Calculated properties

r2SCAN+rVV10, from the Fermi surface gives rock-salt LuBi in Fm-3m a mean intraband plasma frequency of 2.37 eV.
HSE06 predicts that the lithium erbium selenide LiErSe2 in #166 (remark: 4f levels left out) has a computed VBM–CBM gap of 2.43 eV.
r2SCAN predicts that S2SiZn2 in #31 has an average volume per atom of 19.7 Å³ per atom.
r2SCAN+rVV10 gives zirconium selenite in #205 a computed minimum vertical gap between the valence and conduction bands of 4.08 eV.
phonons at Γ and the response to a field (r2SCAN) gives Mo4SiO8 in F-43m (temperature: 900, bands: hse06, carriers: electrons, doping: 19) a static dielectric constant used in AMSET of 9.2 and a polar phonon effective energy ħω_eff of 67 meV.
PBEsol gives cubic ReO3 in Pm-3m an ωln of 47.9 meV and a λep⟨(ħω)²⟩ of 831 meV².
r2SCAN gives the scandium tungsten carbide ScW4C5 in #194 a net spin moment of 0.00 μB/atom.
r2SCAN predicts that WOs2Ir in Cmcm has a net spin moment of 0.00 μB/atom.